[PBE] Pt4GeSi3 [P21/m, No. 11] (remark: doubtful: it includes the strain energy of another functional's geometry): enthalpy of formation = -0.59 eV/atom
[PET-OMAD-S (machine-learned potential)] TaNb2Se6 [C2/m, No. 12], atomically thin sheet, 1-layer slab (remark: doubtful: it includes the strain energy of another functional's geometry): enthalpy of formation = -0.82 eV/atom
[PBE+D3(BJ)] In4TeSeS2 [Cm]: enthalpy of formation = -0.46 eV/atom
[r2SCAN] CaHfO2Te [I4mm, No. 107] (remark: doubtful: it includes the strain energy of another functional's geometry): enthalpy of formation = -2.86 eV/atom
[PBE] CdCuS2 [P3m1, No. 156] (remark: doubtful: it includes the strain energy of another functional's geometry): enthalpy of formation = -0.30 eV/atom
[optB86b-vdW] TiCrC2 [R-3m, No. 166] (remark: doubtful: it includes the strain energy of another functional's geometry): enthalpy of formation = -0.44 eV/atom
[PBE+D3(BJ)] TaWS4 [Cm, No. 8]: enthalpy of formation = -1.06 eV/atom
[LDA] Pt2GeSi [Pmn21]: enthalpy of formation = -0.62 eV/atom
[MACE-MPA-0+D3(BJ) (machine-learned potential)] In4AlGa3S4Se4 [Pm, No. 6]: enthalpy of formation = -0.61 eV/atom
[r2SCAN] C54 TiSi2 (remark: doubtful: it includes the strain energy of another functional's geometry): enthalpy of formation = -0.52 eV/atom; vs lab value: formation enthalpy -42.9 kcal/mol (orthorhombic)
[PBEsol] Sn2PbSi [P21/m, No. 11]: enthalpy of formation = 0.21 eV/atom
[PET-OMat-S (machine-learned potential)] Sr2CaReS6 [I4/m]: enthalpy of formation = -1.17 eV/atom
[SevenNet-l3i5+D3(BJ) (machine-learned potential)] Cs2SBr3I3 [R3m, No. 160]: enthalpy of formation = -1.05 eV/atom
[PET-OMAD-S (machine-learned potential)] r-BN (remark: doubtful: it includes the strain energy of another functional's geometry): enthalpy of formation = -1.36 eV/atom; vs lab value: formation enthalpy -247.6 kJ/mol, or -1.283 eV/atom (r-BN (rhombohedral), 298 K, derived from measured w-BN to r-BN transformation enthalpy, transformation enthalpy calorimetry)
[PBEsol] LaScSi2O7 [C2, No. 5] (remark: doubtful: it includes the strain energy of another functional's geometry): enthalpy of formation = -3.31 eV/atom
[PBE] Pt2S2SeTe [P3m1, No. 156], atomically thin sheet, 1-layer slab (remark: doubtful: it includes the strain energy of another functional's geometry): enthalpy of formation = -0.28 eV/atom
[PBEsol] BiSbSeTe2 [Cm]: enthalpy of formation = -0.21 eV/atom
[vdW-DF] InAlO3 [Imma, No. 74]: enthalpy of formation = -2.34 eV/atom
[PET-MAD-S 1.6 (machine-learned potential)] GaAs: enthalpy of formation = -0.44 eV/atom; vs lab value: formation enthalpy -71 kJ/mol (298 K)
[PET-OMat-S (machine-learned potential)] VPtNi [C2/c]: enthalpy of formation = -0.43 eV/atom
[PBEsol+D3(BJ)] cadmoselite (CdSe) (remark: doubtful: it includes the strain energy of another functional's geometry): enthalpy of formation = -0.47 eV/atom; vs lab value: formation enthalpy -32.6 kcal/mol (300 K)
[PBEsol] SrPbMgMoO6 [I-4, No. 82]: enthalpy of formation = -2.34 eV/atom
[PBE] In4BiP3 [I4mm, No. 107]: enthalpy of formation = 0.14 eV/atom
[PET-OMat-S (machine-learned potential)] Co2GeSi [P21, No. 4]: enthalpy of formation = -0.38 eV/atom